Computed values

[r²SCAN+rVV10] BaLaMnNbO6 (space group P1), neutral O vacancy (site 1 of 6), 30-atom cell (remark: not the ground state): total spin moment ms of the cell = 15 μ_B, max. atomic spin moment ms = 4.250 μ_B